First-principles data

Calculations on As substituting for S (next to 2 Hg and 2 Zn) in HgZn2S3 [Cm] (1 in 15) with DFT-HSE06 yield a calculated widest gap near the Fermi level of 0.869 eV, a calculated gap between filled and empty levels of 0.715 eV, a net spin moment of the cell of 0.999 μB and a largest spin moment on one atom of 0.253 μB.
With HISS, we obtain for a neutral Bi-on-Te antisite (site 2 of 5) in Bi3SbSTe5 [Cm] (30-atom cell) a calculated widest gap near the Fermi level of 0.759 eV and a calculated gap between filled and empty levels of 0.000 eV.
Experimentally, undoped SiC (2H, P63mc) has a band gap of 3.2 eV. With DFT-HSE06, we obtain for Cu substituting for Si in 2H-SiC [P6_3mc] (1 in 36) (remark: doubtful: the moment doesn't fit the electron count, so bands are partly filled on this k-mesh) a calculated widest gap near the Fermi level of 1.785 eV, a calculated gap between filled and empty levels of 0.000 eV, a net spin moment of the cell of 1.5 μB and a largest spin moment on one atom of 0.378 μB.
With HISS, we obtain for Ga substituting for Si in ZnSiO3 [Ibam] (1 in 12) a calculated widest gap near the Fermi level of 4.862 eV, a net spin moment of the cell of 1 μB and a largest spin moment on one atom of 0.489 μB.